Crystal	Symmetry	Theory	Hg–neighbour distance averaged over the 12 closest atoms [Å]
Zr2Pd4HgAu	#65	r2SCAN	2.893
Nb2Rh4ZnHg	#65	r2SCAN	2.815